Simulation summary

Hf7OsO16 in P1 was studied in r²SCAN, where its shear elastic modulus equals 119 GPa and its modulus of elasticity in tension equals 306 GPa.
CaAl3 in R-3m was studied in r²SCAN, where its shear elastic modulus equals 36 GPa and its modulus of elasticity in tension equals 90 GPa.
Within r²SCAN, Sc6Nb3C8 in P1 is found to have a shear elastic modulus of 129 GPa and a modulus of elasticity in tension of 307 GPa.
Within r²SCAN, YPd4AgHg in I-4m2 is found to have a shear elastic modulus of 31 GPa and a modulus of elasticity in tension of 86 GPa.
ordered Mg0.75Zn0.25Sc2Se4 in R3m was studied in r2SCAN+rVV10, where its shear elastic modulus equals 24 GPa and its modulus of elasticity in tension equals 65 GPa.
Within r²SCAN, bismuth trioxide (Bi2O3) in P1 is found to have a shear elastic modulus of 32 GPa and a modulus of elasticity in tension of 76 GPa. Experimentally, Bi2O3 (β (tetragonal)) has a Young's modulus of 90 GPa (490 nm film on fused quartz, (021) oriented, nanoindentation).
Rh5InAs2 in Pbam was studied in r2SCAN+rVV10, where its shear elastic modulus equals 43 GPa and its modulus of elasticity in tension equals 117 GPa.
Within r²SCAN, Y7CdF23 in Pm is found to have a shear elastic modulus of 40 GPa and a modulus of elasticity in tension of 104 GPa.
copper(II) metasilicate (CuSiO3) in Pmma was studied in r2SCAN+rVV10, where its shear elastic modulus equals 30 GPa and its modulus of elasticity in tension equals 78 GPa.
CaNi4O8 in P63/mmc was studied in r2SCAN+U+rVV10, where its shear elastic modulus equals 58 GPa and its modulus of elasticity in tension equals 148 GPa.
SnTe3 in R-3m was studied in r²SCAN, where its shear elastic modulus equals 5 GPa and its modulus of elasticity in tension equals 15 GPa.
Al2Mo3N6 in P6322 was studied in r²SCAN, where its shear elastic modulus equals 207 GPa and its modulus of elasticity in tension equals 500 GPa.